Calculated properties

trigonal RhZnF₆ (P3̄1c, #163) by DFT-r2SCAN => density-of-states mass of conduction electrons 14 m_0, 300 K effective density of conduction-band states N_C 1.3e+21 per cm³, separation between the lowest conduction band and the next one of the same spin 1.86 eV, hole effective mass m_p* 21 m_0, m_dh* 34 m_0, VB effective density of states at 300 K 5.1e+21 per cm³
trigonal SnTlRbF₆ (P3̄1c, #163) by DFT-r2SCAN => density-of-states mass of conduction electrons 1.0 m_0, 300 K effective density of conduction-band states N_C 2.6e+19 per cm³, ΔE to next CB 1.02 eV, hole effective mass m_p* 3.3 m_0, m_dh* 5.0 m_0, VB effective density of states at 300 K 2.8e+20 per cm³
monoclinic CuAcPbS₃ (P2₁/m, #11) by r²SCAN+rVV10 => density-of-states mass of conduction electrons 1.5 m_0, 300 K effective density of conduction-band states N_C 4.8e+19 per cm³, ΔE to next CB 0.16 eV, hole effective mass m_p* 3.0 m_0, m_dh* 3.2 m_0, VB effective density of states at 300 K 1.5e+20 per cm³
monoclinic TiNaCs₂F₆ (C2/m, #12) by r²SCAN+U => density-of-states mass of conduction electrons 14 m_0, 300 K effective density of conduction-band states N_C 1.3e+21 per cm³, separation between the lowest conduction band and the next one of the same spin 0.00 eV, separation between E_c↑ and E_c↓ 0.65 eV, m_dh* 12 m_0, VB effective density of states at 300 K 1.1e+21 per cm³
rhombohedral UBi₃K₃S₈ (R3̄m, #166) by r²SCAN+rVV10 => density-of-states mass of conduction electrons 4.8 m_0, 300 K effective density of conduction-band states N_C 2.6e+20 per cm³, separation between the lowest conduction band and the next one of the same spin 0.00 eV, hole effective mass m_p* 21 m_0, m_dh* 11 m_0, VB effective density of states at 300 K 8.9e+20 per cm³
RbVS3 (Cmc21) by r²SCAN+rVV10 => density-of-states mass of conduction electrons 5.3 m_0, 300 K effective density of conduction-band states N_C 3.1e+20 per cm³, ΔE to next CB 0.00 eV, hole effective mass m_p* 2.0 m_0, m_dh* 2.8 m_0, VB effective density of states at 300 K 1.2e+20 per cm³
monoclinic Cu₃O₅B (P2₁/c, #14) by DFT-r2SCAN => density-of-states mass of conduction electrons 3.2 m_0, 300 K effective density of conduction-band states N_C 1.4e+20 per cm³, separation between the lowest conduction band and the next one of the same spin 0.14 eV, hole effective mass m_p* 2.3 m_0, m_dh* 3.3 m_0, VB effective density of states at 300 K 1.5e+20 per cm³
La2Mn2O7 (Fd-3m) by r²SCAN+U => density-of-states mass of conduction electrons 0.99 m_0, 300 K effective density of conduction-band states N_C 2.5e+19 per cm³, separation between the lowest conduction band and the next one of the same spin 0.00 eV, separation between E_c↑ and E_c↓ 1.75 eV, hole effective mass m_p* 11 m_0, m_dh* 17 m_0
monoclinic NpPdI₆ (C2/m, #12) by r²SCAN+rVV10 => density-of-states mass of conduction electrons 4.6 m_0, 300 K effective density of conduction-band states N_C 2.5e+20 per cm³, separation between the lowest conduction band and the next one of the same spin 0.06 eV, hole effective mass m_p* 2.1 m_0, m_dh* 9.6 m_0, VB effective density of states at 300 K 7.5e+20 per cm³
tetragonal Bi₄Ni₄Ti₃ (I4̄2m, #121) by DFT-r2SCAN => density-of-states mass of conduction electrons 2.4 m_0, 300 K effective density of conduction-band states N_C 9.5e+19 per cm³, ΔE to next CB 0.00 eV, hole effective mass m_p* 0.94 m_0, m_dh* 2.5 m_0, VB effective density of states at 300 K 1e+20 per cm³
orthorhombic TaMnSr₄O₈ (Cmmm, #65) by r²SCAN+U => density-of-states mass of conduction electrons 1.8 m_0, 300 K effective density of conduction-band states N_C 6.3e+19 per cm³, separation between the lowest conduction band and the next one of the same spin 1.20 eV, hole effective mass m_p* 0.73 m_0, m_dh* 2.1 m_0, VB effective density of states at 300 K 7.6e+19 per cm³
triclinic TaNiCu₂O₆ (P1, #1) by r²SCAN+U => density-of-states mass of conduction electrons 9.4 m_0, 300 K effective density of conduction-band states N_C 7.2e+20 per cm³, separation between the lowest conduction band and the next one of the same spin 0.05 eV, hole effective mass m_p* 2.4 m_0, m_dh* 9.2 m_0, VB effective density of states at 300 K 7e+20 per cm³